According to HSE06 hybrid DFT, a regular C-C bond with added F near the interface of SiO2 on the polar faces of 4H-SiC (model 4) (Si-face (0001) 4H-SiC under study at interface 1 with SiO₂, defect depth 1.1 Å in the 4H-SiC) (remark: one site in one model; the passivant doesn't stay bonded at the defect; the defect moves or rebonds away from this site; this method missed its lab check) has a (+1/-1) charge transition level above the VBM of 4H-SiC of 1.18 eV.
At the HSE06 hybrid DFT level, a missing O atom near the interface of Al₂O₃ with 4H-SiC(0001) (interface 2 between 4H-SiC (C face, (0001̄)) and amorphous Al₂O₃, 1.8 Å into the Al₂O₃, 3 Al nearest neighbours) (remark: one site in one model; the glass itself may hold the carrier; this method missed its lab check) shows a (0/-1) charge transition level above the VBM of 4H-SiC of 2.42 eV, an E_CBM − ε(0/-1) in 4H-SiC of 0.71 eV, a thermodynamic charge-state transition energy (0/-1) measured from the valence band top of amorphous Al₂O₃ of 4.70 eV and an E_c − E(0/-1), amorphous Al₂O₃ of 0.74 eV.